Computed values

Task: estimate the PBE+D3(BJ) result for ordered MoS$_{0.5}$Se$_{1.5}$ (space group P3m1) (+0.75% biaxial strain parallel to (0001)).
Answer: strain normal to the (0001) plane -0.299 %

Q: What does PBE give for the titanium tantalum silicide TiTaSi$_2$ (space group R$\bar{3}$m) (+1% biaxial strain parallel to (0001))?
A: The strain normal to the (0001) plane is -1.521 %.

Task: estimate the PBE result for ordered Cd$_{0.5}$Zn$_{0.5}$O (space group R3m) (+1% biaxial strain parallel to (0001)).
Answer: strain normal to the (0001) plane -0.826 %

Q: What does PBE give for ordered Hf$_{0.5}$Zr$_{0.5}$N (space group P$\bar{6}$m2) (+3% biaxial strain parallel to (0001))?
A: The strain normal to the (0001) plane is -1.161 %.

Task: estimate the PBEsol result for AlGaNAs (space group P3m1) (-2.4% biaxial strain parallel to (0001)).
Answer: strain normal to the (0001) plane 1.224 %

Task: estimate the PBE result for In4Ga3P2As5 (space group R3m) (-2.4% biaxial strain in the (0001) plane).
Answer: strain normal to the (0001) plane 1.258 %

Task: estimate the PBEsol result for the lithium niobium oxide Li$_7$NbO$_6$ (space group R3) (+1% biaxial strain parallel to (0001)).
Answer: strain normal to the (0001) plane -0.710 %

Task: estimate the PBE+D3(BJ) result for the zirconium tin selenide ZrSnSe$_4$ (space group P$\bar{3}$m1) (-2.4% biaxial strain parallel to (0001)).
Answer: strain normal to the (0001) plane 1.495 %